## amorphous phase of InGaZnO4 (270 K/ps quench), O atom (neighbours Zn at 1.96 Å (which has 4 O), In at 2.10 Å (4 O), In at 2.24 Å (6 O), In at 2.37 Å (6 O)), quenched sample no. 6, free of defects, convolved with a 1 eV broadening function, energies calibrated on the observed peak of ZnO
r2SCAN with a full core hole results
remark: not checked against measurements; a learned potential made the glass
peak cross-section of the O K-edge absorption (the only peak): 1.01 Mb

## amorphous SiO2 with 4.1 × 10¹⁴ OH groups/cm², reaction O-H* + Ta(NMe2)5 → O-Ta(NMe2)4* + HNMe2 (first ligand exchange), 1.45 nm² surface cell
r2SCAN+rVV10 results
remark: one patch of a glass that a learned potential made
highest occupied level of the slab (before the step, relative to vacuum): -8.14 eV
lowest unoccupied level of the slab (before the step, relative to vacuum): -1.94 eV
change in the cell's outward dipole (at the transition state, from the surface before the step): 0.92 e Å

## Tm-doped polar orthorhombic HfO2 (Pca2₁) with Tm on 6.25% of cation sites and charge-compensating vacancies on 1.56% of O sites, stress-free, single Hf30Tm2O63 special quasirandom structure, lowest-barrier path found without constraints for polarization reversal in 32 formula units
HSE06 on r2SCAN+rVV10 geometries results
remark: 4f levels left out
calculated band gap (at the transition state): 4.90 eV

## osmium [P63/mmc, No. 194], cadmium impurity atoms dissolved
PBEsol on r2SCAN geometries results
remark: the same calculation in r2SCAN missed its lab check on differences between solutes
equilibrium activation energy of diffusion by vacancies, from its most stable site: 6.07 eV

## near-interface V_N in a pseudomorphic Al0.25Ga0.75N/GaN(0001) heterostructure, 6.2 Å into the GaN from interface 2, the N face, (000-1), of GaN against Al0.25Ga0.75N, total charge +2, reaction: H in the N vacancy → the vacancy + H on a nearby anion
r2SCAN + transition-state theory with a kT/h prefactor results
remark: one path at one site in one model; the products have a lower arrangement; not checked against measurements
log10 of the zero-point-corrected reverse rate per second (at 125 °C): 5.2
log10 of the zero-point-corrected reverse rate per second (at 400 °C): 8.6

## amorphous In-Ga-O with In:Ga = 2:1, O atom (bonded to 3 In and 1 Ga; 2.59 Å from the defect) (the lower in coupling of 2 such) at an O vacancy holding two H (charge 0; as two H on metals; the missing O was bonded to 1 In and 2 Ga; nearest metals Ga at 1.9 Å, Ga at 2.0 Å, In at 2.5 Å, In at 3.1 Å and In at 3.3 Å)
HSE06 on r2SCAN geometries results
remark: such values missed their lab check; a learned potential made the glass
quadrupole coupling C_Q of ¹⁷O: -3.18 MHz

## amorphous InGaZnO_x (In/Ga/Zn molar ratio 1/2/1), O atom (bonded to 1 In and 2 Ga; 3.17 Å from the defect) at an O vacancy holding two H (charge +2; as one H on metal and a hydroxyl; the missing O was bonded to 1 In, 1 Ga and 1 Zn; nearest metals Zn at 1.9 Å, Ga at 2.1 Å, In at 2.9 Å, Ga at 3.3 Å and Ga at 3.3 Å)
r2SCAN meta-GGA results
remark: not checked against measurements; a learned potential made the glass; without the cell's charged background, about 0.2 eV higher per unit of positive charge; with the core hole its sign may differ
initial-state O 1s binding-energy shift (relative to its element's mean in the defect-free film): 0.80 eV
initial-state O 1s binding-energy shift (relative to the same atom without the defect): 0.19 eV

## gaseous Si(OH)(OEt)2, name: diethoxo(hydroxo)silicon
binary-encounter-Bethe (BEB) theory on G0W0 levels//ωB97X-D3(BJ) results
remark: not checked against measurements
total electron-impact ionization cross section at 50 eV: 18.5 Å²
total electron-impact ionization cross section at 70 eV: 20.0 Å²
total electron-impact ionization cross section at 100 eV: 19.8 Å²
total electron-impact ionization cross section at 200 eV: 16.0 Å²
total electron-impact ionization cross section at 500 eV: 9.58 Å²
total electron-impact ionization cross section at 1000 eV: 5.84 Å²